GaAl<sub>2</sub> (P-3m1), +3% [0001] uniaxial strain, lateral dimensions fixed; GGA-PBE; density of states within about 0.2 eV of the Fermi level 0.387 states/eV per atom; mean Fermi velocity 14.34 10⁵ m/s; energy relative to the unstrained cell 6.028 meV/atom; uniaxial stress, positive in tension 3.614 GPa
Mg<sub>2</sub>CdZn<sub>3</sub>O<sub>6</sub> (P3m1); MACE-MPA-0 (machine-learned potential) (remark: without LO-TO splitting); highest zone-center phonon 563 cm-1